{"formula": "Ru3Co2Ni", "sg": "#164", "xc": "PET-OMat-S (machine-learned potential)", "bulk modulus [GPa]": 233}
{"formula": "CdZn3SSe3", "sg": "#160", "xc": "DFT (PBEsol)", "bulk modulus [GPa]": 64}
{"formula": "ordered RuGe0.25Si0.75", "sg": "#146", "xc": "DFT (PBEsol)", "bulk modulus [GPa]": 221}
{"formula": "Zn2SeTe", "sg": "R3m", "xc": "Stillinger-Weber (force field)", "bulk modulus [GPa]": 78}